r2SCAN run on ferroelectric orthorhombic HfO2, silicon substituting for hafnium neighboring fluorine substituting for oxygen, in its lowest form at each charge (remark: not checked against measurements) finished: ΔV_rel (q = +1, EF = EV) = 4.5 Å³, charge-state +1 relaxation volume, Fermi level pinned to the conduction band edge = 6.3 Å³, slope of defect formation energy vs. (001) biaxial tensile strain, charge state +1, Fermi level at VBM = -88 meV/%, linear coefficient of E_f(ε) for uniaxial stress in the [100] direction, ε > 0 in tension, charge state +1, εF at the VBM = -73 meV/%
r2SCAN run on 4H-SiC in P63mc, No. 186, iridium substituting for silicon, in its lowest form at each charge (remark: not checked against measurements) finished: ΔV_rel (q = +1, EF = EV) = 5.8 Å³, charge-state +1 relaxation volume, Fermi level pinned to the conduction band edge = 6.1 Å³, slope of defect formation energy vs. (001) biaxial tensile strain, charge state +1, Fermi level at VBM = -184 meV/%, linear coefficient of E_f(ε) for uniaxial stress in the [100] direction, ε > 0 in tension, charge state +1, εF at the VBM = -73 meV/%
HSE06 run on Si-I, interstitial hydrogen neighboring interstitial carbon, in its lowest form at each charge finished: relaxation volume of the defect with charge 0 = 9.1 Å³, min. slope of formation energy vs. (001) biaxial tensile strain across orientational variants of the defect, charge 0 = -159 meV/%, (dE_f/dε_∥)_max over orientations, (001) biaxial strain, tension positive, q = 0 = 98 meV/%, strain derivative of the defect formation energy for uniaxial stress along [110] (tensile strain positive), charge state 0, minimum over defect orientations = -79 meV/%, strain derivative of the defect formation energy for uniaxial stress along [110] (tensile strain positive), charge state 0, maximum over defect orientations = 97 meV/%
HSE06 run on alpha-Al2O3 in R-3c, No. 167, interstitial nickel, in its lowest form at each charge (remark: not checked against measurements) finished: relaxation volume of the defect with charge 0 = 12.0 Å³, rate of change of formation energy with (001) in-plane biaxial tensile strain at charge 0 = -243 meV/%, strain derivative of the defect formation energy for uniaxial stress along [100] (tensile strain positive), charge state 0, minimum over defect orientations = -96 meV/%, strain derivative of the defect formation energy for uniaxial stress along [100] (tensile strain positive), charge state 0, maximum over defect orientations = -72 meV/%
DD-r2SCAN run on zinc-blende InP, phosphorus antisite on the indium site neighboring oxygen substituting for phosphorus, in its lowest form at each charge finished: ΔV_rel (q = +1, EF = EV) = -26.3 Å³, charge-state +1 relaxation volume, Fermi level pinned to the conduction band edge = -12.2 Å³, slope of defect formation energy vs. (001) biaxial tensile strain, charge state +1, Fermi level at VBM = 106 meV/%, rate of change of the formation energy with uniaxial-stress tensile strain along [110], q = +1, Fermi energy at the valence band edge, lowest value over orientations = -16 meV/%, maximum strain derivative of the defect formation energy over orientations, uniaxial tension along [110], charge state +1, Fermi level at the VBM = 121 meV/%
DD-r2SCAN run on zinc-blende Si0.5Ge0.5, yttrium substituting for silicon, an ordered alloy, in its lowest form at each charge (remark: not checked against measurements) finished: ΔV_rel (q = -1, EF = EV) = 13.6 Å³, charge-state -1 relaxation volume, Fermi level pinned to the conduction band edge = 16.2 Å³, slope of defect formation energy vs. (001) biaxial tensile strain, charge state -1, Fermi level at VBM = -95 meV/%, rate of change of the formation energy with uniaxial-stress tensile strain along [110], q = -1, Fermi energy at the valence band edge, lowest value over orientations = -61 meV/%, maximum strain derivative of the defect formation energy over orientations, uniaxial tension along [110], charge state -1, Fermi level at the VBM = -31 meV/%
DD-r2SCAN run on zinc-blende GaAs, gallium-site vacancy neighboring oxygen substituting for arsenic, in its lowest form at each charge finished: ΔV_rel (q = -1, EF = EV) = -29.5 Å³, charge-state -1 relaxation volume, Fermi level pinned to the conduction band edge = -47.7 Å³, min. slope of formation energy vs. (001) biaxial tensile strain across orientational variants of the defect, q = -1, EF = VBM = 129 meV/%, upper bound over defect orientations of the formation energy change per unit tensile biaxial strain in the (001) plane, charge -1, Fermi level at VBM = 173 meV/%, rate of change of the formation energy with uniaxial-stress tensile strain along [110], q = -1, Fermi energy at the valence band edge, lowest value over orientations = 33 meV/%, maximum strain derivative of the defect formation energy over orientations, uniaxial tension along [110], charge state -1, Fermi level at the VBM = 136 meV/%
HSE06 run on wurtzite AlN in P63mc, No. 186, phosphorus substituting for nitrogen, in its lowest form at each charge (remark: not checked against measurements) finished: ΔV_rel (q = +2, EF = EV) = 13.7 Å³, charge-state +2 relaxation volume, Fermi level pinned to the conduction band edge = 27.7 Å³, slope of defect formation energy vs. (001) biaxial tensile strain, charge state +2, Fermi level at VBM = -177 meV/%, rate of change of the formation energy with uniaxial-stress tensile strain along [100], q = +2, Fermi energy at the valence band edge, lowest value over orientations = -93 meV/%, maximum strain derivative of the defect formation energy over orientations, uniaxial tension along [100], charge state +2, Fermi level at the VBM = -48 meV/%
HSE06 run on InGaZnO4 in P2/m, No. 10, interstitial oxygen neighboring aluminum substituting for gallium, with its cations ordered, in its lowest form at each charge (remark: not checked against measurements) finished: ΔV_rel (q = +1, EF = EV) = 10.6 Å³, charge-state +1 relaxation volume, Fermi level pinned to the conduction band edge = 14.3 Å³
DD-r2SCAN run on rutile SnO2, oxygen-site vacancy neighboring gallium substituting for tin, in its lowest form at each charge (remark: not checked against measurements) finished: ΔV_rel (q = +1, EF = EV) = -3.6 Å³, charge-state +1 relaxation volume, Fermi level pinned to the conduction band edge = 5.0 Å³, slope of defect formation energy vs. (001) biaxial tensile strain, charge state +1, Fermi level at VBM = 86 meV/%, linear coefficient of E_f(ε) for uniaxial stress in the [100] direction, ε > 0 in tension, charge state +1, εF at the VBM = 17 meV/%
HSE06 run on ordered Hf0.5Zr0.5O2 in Pc, No. 7, carbon substituting for oxygen, an ordered alloy, in its lowest form at each charge (remark: not checked against measurements) finished: ΔV_rel (q = -2, EF = EV) = 8.1 Å³, charge-state -2 relaxation volume, Fermi level pinned to the conduction band edge = 4.6 Å³, slope of defect formation energy vs. (001) biaxial tensile strain, charge state -2, Fermi level at VBM = -114 meV/%, linear coefficient of E_f(ε) for uniaxial stress in the [100] direction, ε > 0 in tension, charge state -2, εF at the VBM = 17 meV/%
RPBE run on hcp Ru, nickel-vacancy complex, in the lowest form on its migration path (remark: a rival form or path lies close; the same calculation in PBEsol missed its lab check) finished: relaxation volume = -6.0 Å³
PBEsol run on rock-salt TiN in Fm-3m, Nb on Ti's site (remark: not checked against measurements) finished: relaxation volume = 2.7 Å³, formation energy sensitivity to equibiaxial tensile strain in the (001) plane, ∂E_form/∂ε = -81 meV/%, dE_f/dε (uniaxial stress ∥ [100], tensile ε > 0) = -34 meV/%
r2SCAN run on bixbyite In2O3, oxygen-site vacancy neighboring carbon substituting for oxygen, in its lowest form at each charge (remark: not checked against measurements) finished: relaxation volume of the defect with charge 0 = 8.6 Å³, min. slope of formation energy vs. (001) biaxial tensile strain across orientational variants of the defect, charge 0 = -151 meV/%, (dE_f/dε_∥)_max over orientations, (001) biaxial strain, tension positive, q = 0 = -48 meV/%, strain derivative of the defect formation energy for uniaxial stress along [110] (tensile strain positive), charge state 0, minimum over defect orientations = -60 meV/%, strain derivative of the defect formation energy for uniaxial stress along [110] (tensile strain positive), charge state 0, maximum over defect orientations = -9 meV/%
PBEsol run on Rh in Fm-3m, Si on Rh's site next to a vacancy of Rh, in the lowest form on its migration path (remark: this method missed its lab check) finished: relaxation volume = -6.2 Å³
RPBE run on Ta in Im-3m, interstitial B, in the lowest form on its migration path (remark: the same calculation in PBEsol missed its lab check) finished: relaxation volume = 10.3 Å³